{"formula": "Pb7S5Te2", "sg": "C2/m", "xc": "DFT-PBEsol", "remark": "doubtful: the gap is so narrow that the bands may be inverted", "effective mass of electrons [m₀]": 0.12}
{"formula": "moly disulfide", "case": "freestanding sheet, uniaxially strained by -1.5% along a shortest lattice vector", "xc": "REBO (force field)", "strain-induced change in total energy [meV atom⁻¹]": 2.907, "in-plane uniaxial stress (+ tensile, − compressive) [N/m]": -2.151}
{"formula": "Pd3Fe", "sg": "Pm-3m", "case": "constrained to the Ni3Fe lattice", "expt.": "unstrained Pd3Fe (Cu3Au type, Pm-3m): ordered moment = 2.7 μB (for Fe)", "xc": "DFT-PBE", "DOS near EF (about ±0.2 eV) [states/eV per atom]": 0.928, "average vF [10⁵ m/s]": 3.138, "DOS spin polarization near EF [%]": -52.24, "largest local spin magnetic moment μ_spin [μ_B]": 2.813}
{"formula": "ditantalum pentoxide", "sg": "Pmmn", "case": "(100) in-plane biaxial strain of +3%", "xc": "DFT-PBEsol", "longest center-to-vertex distance in the Ta coordination polyhedron [angstrom]": 2.270, "relative change in the (100) interplanar spacing [%]": -2.258}
{"formula": "ZrHf2SiO8", "sg": "P2", "xc": "MS2", "effective mass of electrons [m₀]": 1.40}
{"formula": "Mo4S4SeTe3", "sg": "Cm", "xc": "PBE+D3(BJ)", "minimum distance from Te to its nearest neighbors [angstrom]": 2.687, "longest center-to-vertex distance in the Te coordination polyhedron [angstrom]": 2.714}
{"formula": "Ni3AgN", "sg": "Pm-3m", "xc": "HSE03", "theoretical bandgap energy [eV]": 0.00}
{"formula": "bismuth manganese trioxide", "sg": "R3c", "case": "constrained to the BiNiO3 lattice", "expt.": "unstrained BiMnO3 (phase not stated): saturation moment per atom = 0.72 μB (bulk, low temperature, per perovskite unit cell)", "xc": "DFT-PBEsol", "net spin moment [μ_B/atom]": 0.77}